Calculated properties

When the reaction Ru(Me-amd)2(CO)2* → Ru(Me-amd)2(CO)* + CO* on Ru(0001) precovered with 23.9 B per nm² (1.59 nm² cell, Me-amd: N,N'-dimethylacetamidinate) is calculated with harmonic transition-state theory on RPBE//rev-vdW-DF2 (remark: the barrier may be too high, as the path starts above the reactants' lowest state; the surface itself rearranges; the search may have missed a lower arrangement of the layer; may be too fast, as any rise to the separated fragments isn't counted), the log10 of the reaction probability per collision from the gas (300 °C) is -37.8.
When HCHO(ads) → CH2(ads) + O(ads) on Mo(110) at a Cl precoverage of 8.9 nm⁻² (simulation cell of 1.12 nm² in the surface plane) is calculated with harmonic transition-state theory on r2SCAN+rVV10//rev-vdW-DF2 (remark: the same calculation in rev-vdW-DF2 missed its lab check on clean surfaces' barriers; the layer rearranges into a higher form than its reference, and a lower one may exist; any barrier to entering the layer is left out), the log10 of the reaction probability per collision from the gas (300 °C, if the layer doesn't block it) is -1.6.
We ran harmonic transition-state theory on optB88-vdW//rev-vdW-DF2 on the reaction Ir(EtCp)(CO)2* → Ir(CO)2* + (EtCp)* on Ir(111) precovered with 5.6 CO per nm² (simulation cell of 1.61 nm² in the surface plane) (remark: the same calculation in rev-vdW-DF2 missed its lab check on clean surfaces' barriers; any barrier to entering the layer is left out; may be too fast, as any rise to the separated fragments isn't counted) and found that its log10 of the reaction probability per collision from the gas (300 °C, if the layer doesn't block it) is 0.0.